Computed values

| Formula | Space group | Theory | Bulk modulus B0 [GPa] |
|---|---|---|---|
| Ti2NbCo6Ni3 | R3m | PBEsol | 238 |